First-principles data

crystal; space group; system; functional; remark; result
strontium dialuminate; No. 15; Hf_Sr, 1 in 4; WC; doubtful: the moment doesn't fit the electron count, so bands are partly filled on this k-mesh; "net μ_spin per cell 0.889 Bohr magnetons; largest local spin magnetic moment μ_spin 0.653 Bohr magnetons"
AuAgIn; -; (001) surface slab, about 9 Å thick, with Cu for the outermost Au; DFT (PBEsol); -; "mean nearest-neighbour distance 2.641 Å; vertical height h between the lowest and highest atoms 6.416 Å; minimum distance d_min from a substitution site to any atom in the rest of the slab 2.637 Å"
MgRh2; No. 194; (10-10)-oriented surface, 13.2 Å film; r2SCAN meta-GGA; -; DOS near EF (about ±0.2 eV) 0.770 states/eV per atom
Hg8SeS3Te4; No. 5; -; r2SCAN meta-GGA; -; "mass density 7.658 g/cm³; mean nearest-neighbour distance 2.656 Å; a-axis length 8.904 Å; lattice constant b 12.53 Å; lattice constant c 8.904 Å; conventional-cell β 90.01 deg"
NbWMo2Se8; No. 44; V_Se^{×} (site 2 of 4), 24-atom cell; r2SCAN meta-GGA; doubtful: the cell's symmetry or starting geometry may have kept it from a lower structure; DOS near EF (about ±0.4 eV) 0.337 states/eV per atom
NbW3S6Te2; No. 8; -; r2SCAN+D3(BJ); -; DOS near EF (about ±0.4 eV) 0.279 states/eV per atom
ZrCoGe; No. 129; (100)-oriented surface, 9.5 Å film; DFT-LDA; -; DOS near EF (about ±0.2 eV) 0.719 states/eV per atom
BaLaAu4; No. 119; Zn_Au (site 1 of 2), 1 in 20; BEEF-vdW; doubtful: it includes the strain energy of another functional's geometry; ΔE_sub 0.26 eV
ordered InAs0.4Sb0.6; No. 44; (100)-oriented surface, 9.0 Å film; r2SCAN meta-GGA; -; surface energy per unit area 0.47 J/m^2
Zr2Ag3; No. 139; -; r2SCAN meta-GGA; -; "a-axis length 3.358 Å; lattice constant c 17.43 Å; mass density 8.551 g/cm³; mean nearest-neighbour distance 2.896 Å; closest atom–atom distance 2.840 Å"
Fe2CoNi2; R-3m; (10-11) surface, 8.6 Å film; r2SCAN meta-GGA; -; surface energy per unit area 2.38 J/m^2
Mg3Cd2ZnSe6; P3m1; -; LDA+U; -; "computed max. energy gap near EF 1.004 eV; computed energy separation between the highest filled and lowest empty states 1.004 eV"